First-principles data

Q: What does HSE06 on r2SCAN geometries give for a Zn atom (bonded to 4 O; to 3 O without the defect; 3.93 Å from the defect) at an O vacancy holding one H (charge +1; as H on metal; the missing O was bonded to 2 Ga and 1 Zn; nearest metals Ga at 1.7 Å, Zn at 3.0 Å, Ga at 3.0 Å, Ga at 3.2 Å and Ga at 3.5 Å) in amorphous Ga-Zn mixed oxide with a molar Ga-to-Zn ratio of 2:1 (remark: such values missed their lab check; a learned potential made the glass; includes a lasting rearrangement of the glass)?
A: The ⁶⁷Zn quadrupole coupling constant (C_Q) is 41.2 MHz.

Q: What does LAK on r2SCAN geometries give for a Zn atom (neighbours O at 1.91, 2.01 and 2.13 Å; H at 1.63 Å; nearest metal Zn at 2.69 Å; 1.63 Å from the defect) at an O vacancy holding one H (charge -1; as H on metal; the missing O was bonded to 1 Ga and 2 Zn; nearest metals Ga at 1.5 Å, Zn at 1.5 Å, Zn at 1.9 Å, Zn at 3.1 Å and Zn at 3.2 Å) in amorphous Ga-Zn mixed oxide with a molar Ga-to-Zn ratio of 1:5 (remark: such values missed their lab check; a learned potential made the glass; it may ionize in a larger cell; metals trap two of the electrons, and in HSE06 such forms are almost never as stable as charge +1)?
A: The ⁶⁷Zn quadrupole coupling constant (C_Q) is 25.8 MHz and the asymmetry parameter η of the electric field gradient tensor is 0.51.

Q: What does LAK on r2SCAN geometries give for a Zn atom (bonded to 4 O; 3.78 Å from the defect) at an O vacancy holding one H (charge +1; as H on metal; the missing O was bonded to 3 Ga; nearest metals Ga at 1.8 Å, Ga at 1.9 Å, Ga at 2.5 Å, Zn at 3.4 Å and Zn at 3.6 Å) in amorphous Ga-Zn mixed oxide with a molar Ga-to-Zn ratio of 1:2 (remark: such values missed their lab check; a learned potential made the glass; includes a lasting rearrangement of the glass)?
A: The ⁶⁷Zn quadrupole coupling constant (C_Q) is -19.8 MHz.

Q: What does HSE06 on r2SCAN geometries give for a Zn atom (bonded to 4 O at 1.90 to 2.03 Å) in amorphous oxide with a metal composition of In:Ga:Zn = 1:2:1 (defect-free, quenched sample 8) (remark: such values missed their lab check; a learned potential made the glass)?
A: The ⁶⁷Zn quadrupole coupling constant (C_Q) is 29.7 MHz.

Q: What does LAK on r2SCAN geometries give for a Zn atom (bonded to 4 O; 3.83 Å from the defect) at an O vacancy (charge 0; the missing O was bonded to 1 In and 3 Zn; nearest metals In at 1.7 Å, Zn at 1.8 Å, Zn at 2.1 Å, Zn at 2.5 Å and In at 3.3 Å) in amorphous In-Zn mixed oxide with a molar In-to-Zn ratio of 1:3 (remark: such values missed their lab check; a learned potential made the glass; it may ionize in a larger cell)?
A: The ⁶⁷Zn quadrupole coupling constant (C_Q) is 15.5 MHz.

Task: estimate the HSE06 on r2SCAN geometries result for a Zn atom (bonded to 4 O; 3.51 Å from the defect) at interstitial H (charge -1; as H on metal; nearest metals Ga at 1.6 Å, Zn at 2.2 Å, Ga at 2.5 Å, Zn at 2.9 Å and Zn at 3.0 Å) in amorphous Ga-Zn mixed oxide with a molar Ga-to-Zn ratio of 1:1 (remark: such values missed their lab check; a learned potential made the glass; usually not the lowest form at this charge).
Answer: ⁶⁷Zn quadrupole coupling constant (C_Q) -31.3 MHz

Task: estimate the HSE06 on r2SCAN geometries result for a Zn atom (bonded to 4 O; 3.76 Å from the defect) at an O vacancy (charge 0; the missing O was bonded to 1 In and 3 Zn; nearest metals Zn at 1.7 Å, Zn at 1.9 Å, Zn at 2.0 Å, In at 2.6 Å and Zn at 3.1 Å) in amorphous In-Zn mixed oxide with a molar In-to-Zn ratio of 1:5 (remark: such values missed their lab check; a learned potential made the glass; it may ionize in a larger cell).
Answer: ⁶⁷Zn quadrupole coupling constant (C_Q) 14.9 MHz

Q: What does LAK on r2SCAN geometries give for a Zn atom (bonded to 4 O; 3.86 Å from the defect) at an O vacancy (charge +2; the missing O was bonded to 2 In and 2 Zn; nearest metals Zn at 1.8 Å, In at 2.6 Å, Zn at 2.6 Å, In at 2.7 Å and In at 3.4 Å) in amorphous oxide with a metal composition of In:Ga:Zn = 2:1:3 (remark: such values missed their lab check; a learned potential made the glass; includes a lasting rearrangement of the glass)?
A: The ⁶⁷Zn quadrupole coupling constant (C_Q) is 23.7 MHz.

Task: estimate the HSE06 on r2SCAN geometries result for a Zn atom (bonded to 4 O at 1.94 to 1.98 Å) in amorphous In-Zn mixed oxide with a molar In-to-Zn ratio of 2:1 (defect-free, quenched sample 3) (remark: such values missed their lab check; a learned potential made the glass).
Answer: ⁶⁷Zn quadrupole coupling constant (C_Q) 18.5 MHz

Task: estimate the HSE06 on r2SCAN geometries result for a Zn atom (bonded to 4 O; 3.53 Å from the defect) at an O vacancy (charge +2; the missing O was bonded to 2 In and 1 Ga; nearest metals In at 2.3 Å, In at 2.3 Å, Ga at 3.2 Å, Ga at 3.3 Å and Ga at 3.3 Å) in amorphous oxide with a metal composition of In:Ga:Zn = 1:1:2 (remark: such values missed their lab check; a learned potential made the glass; includes a lasting rearrangement of the glass).
Answer: ⁶⁷Zn quadrupole coupling constant (C_Q) 27.8 MHz

Task: estimate the HSE06 on r2SCAN geometries result for a Zn atom (bonded to 4 O; 3.50 Å from the defect) at an O vacancy (charge 0; the missing O was bonded to 1 In and 2 Zn; nearest metals In at 1.2 Å, Zn at 1.8 Å, Zn at 1.8 Å, In at 3.4 Å and Zn at 3.5 Å) in amorphous In-Zn oxide (In:Zn = 1:1) (remark: such values missed their lab check; a learned potential made the glass).
Answer: ⁶⁷Zn quadrupole coupling constant (C_Q) -9.0 MHz

Task: estimate the HSE06 on r2SCAN geometries result for a Zn atom (bonded to 4 O at 1.95 to 1.98 Å) in amorphous oxide with a metal composition of In:Ga:Zn = 1:3:6 (defect-free, quenched sample 5) (remark: such values missed their lab check; a learned potential made the glass).
Answer: ⁶⁷Zn quadrupole coupling constant (C_Q) 11.0 MHz

Task: estimate the HSE06 on r2SCAN geometries result for a Zn atom (bonded to 4 O; 2.38 Å from the defect) at an O vacancy (charge 0; the missing O was bonded to 4 Zn; nearest metals Zn at 1.6 Å, Zn at 1.7 Å, Zn at 1.8 Å, Zn at 2.4 Å and Zn at 3.4 Å) in amorphous In-Zn oxide (In:Zn = 1:2) (remark: such values missed their lab check; a learned potential made the glass).
Answer: ⁶⁷Zn quadrupole coupling constant (C_Q) -19.6 MHz

Task: estimate the HSE06 on r2SCAN geometries result for a Zn atom (bonded to 4 O; 2.91 Å from the defect) (the lower in coupling of 2 such) at an O vacancy with one H 3.6 Å away (charge -1; as H on metal; the missing O was bonded to 2 In and 1 Zn; the metals nearest to the vacant site are Zn at 1.4 Å, Ga at 1.5 Å, In at 2.4 Å, Zn at 2.9 Å and Zn at 3.5 Å) in amorphous InGaZnO4 cooled from the melt at 3 K/ps (remark: such values missed their lab check; a learned potential made the glass; metals trap two of the electrons, and in HSE06 such forms are almost never as stable as charge +1).
Answer: ⁶⁷Zn quadrupole coupling constant (C_Q) 28.0 MHz